DFT results

| crystal | space group | system | functional | remark | result |
|---|---|---|---|---|---|
| BaLuB2O6 | R-3 | - | SevenNet-0 (machine-learned potential) | - | elastic stiffness c44 21.09 GPa; isotropic Poisson ratio (VRH) 0.337; isotropic aggregate VP 4.508 km s⁻¹; polycrystalline transverse sound velocity 2.235 km s⁻¹; Debye temperature from elastic constants 307.7 K |
| Y2CN2O2 | P6_3/mmc | ε_[0001] = +0.75%, uniaxial | DFT-PBEsol | without LO-TO splitting | highest-frequency Γ mode without LO–TO splitting 2198 cm⁻¹ |